Simulation summary

Formula, Space group, Method, Mass density [g/cm^3], Average nearest-neighbor distance [angstrom], Unit cell dimension a [angstrom], Average distance from the Hf site to its 8 nearest neighbors [angstrom]
HfOSe, F-43m, DFT-PBEsol, 8.913, 2.548, 5.885, 2.548